Relaxed structures from a DFT study of the aqueous cleavage of the Zr-O bond of Zr(OH)2F-OZr(OH)3 (a cluster model of ZrO2) by F⁻; 3 further explicit waters

They can include metastable forms and fragments. Learned potentials proposed many of the starting structures.

An intermediate (2 F, 11 H, 9 O and 2 Zr atoms, charge -1, singlet), relaxed in B3LYP-D4 in a continuum of water:
24
pbc="F F F"
O 3.393 -1.166 -0.777
Zr 1.988 -0.551 0.578
O 3.144 0.904 1.411
O 2.275 -2.03 1.949
O 0.192 0.053 1.299
Zr -1.614 0.55 0.735
O -1.062 1.605 -1.012
O -1.82 -1.166 -0.45
F -2.736 -0.237 2.239
F -1.788 2.364 1.653
O -3.841 1.034 -0.089
O 1.439 0.918 -1.161
O 0.624 -1.997 -0.665
H 3.37 -1.365 -1.722
H 2.825 1.505 2.098
H 2.99 -2.678 1.887
H -3.894 1.708 -0.785
H -2.445 -1.275 -1.179
H 1.672 0.649 -2.062
H -4.519 1.278 0.561
H 0.473 1.229 -1.183
H -1.192 2.562 -1.067
H -0.356 -1.734 -0.674
H 0.881 -2.159 -1.585

The reactants' complex (2 F, 11 H, 9 O and 2 Zr atoms, charge -1, singlet), relaxed in B3LYP-D4 in a continuum of water:
24
pbc="F F F"
O 1.148 1.9 0.824
Zr 0.185 1.463 -0.938
O -0.355 2.906 -2.229
O 2.006 0.825 -1.705
O -0.492 -0.361 -1.042
Zr -0.169 -2.049 0.047
O -0.501 -3.401 -1.412
O -1.953 -2.095 0.979
F 0.852 -3.383 1.195
F -2.078 0.348 2.195
O 2.027 -1.532 -0.521
O -1.728 1.883 0.261
O 0.318 -0.559 1.859
H 0.729 2.519 1.441
H -0.99 2.833 -2.956
H 2.793 1.389 -1.682
H -0.913 -3.241 -2.272
H -2.226 -1.284 1.462
H 2.742 -1.648 0.123
H 2.163 -0.641 -0.97
H -1.904 1.275 1.07
H -1.896 2.793 0.55
H -0.576 -0.191 2.122
H 0.82 0.251 1.599
